Computed values

Q: What does AM05 give for InSb in P63/mmc?
A: The N(E) within ~0.2 eV of EF is 0.526 states/eV per atom and the mean magnitude of the group velocity on the Fermi surface is 7.821 10⁵ m/s.

Q: What does DFT (PBEsol) give for Ti2FeIr2CuGa2 in P-4m2 (under biaxial strain of -1.5% in the (001) plane)?
A: The N(E) within ~0.2 eV of EF is 0.531 states/eV per atom, the spin polarization near the Fermi level is 11.70 %, the max. atomic spin moment ms is 0.197 μB, the E_strained − E_unstrained is 2.743 meV per atom and the mean in-plane stress (negative in compression) is -1.224 GPa.

Q: What does DFT (PBEsol) give for KTiF2Cl2 in P4/mmm?
A: The N(E) within ~0.2 eV of EF is 0.405 states/eV per atom, the spin polarization near the Fermi level is 99.87 % and the max. atomic spin moment ms is 0.679 μB.

Task: estimate the optB88-vdW result for Nb3Ru4Sn in R-3m (remark: doubtful: the average over energy may be far from the value at the Fermi level itself, and can even change the other way).
Answer: N(E) within ~0.2 eV of EF 1.209 states/eV per atom